DFT results

Crystal  Space group  Case  Theory  Calculated band gap [eV]
monoclinic ordered Cd0.6Zn0.4Se0.6Te0.4  Cm, no. 8  -  r2SCAN+D4  0.9
InB4P4Sb  I-4  -  HSE  1.7
SrMgPtGe2  I-4m2  +2.25% biaxial strain in the (001) plane, other dimensions held  HSE  0.0
orthorhombic Sc2TiRu3Si3  Amm2, no. 38  -  HSE  0.0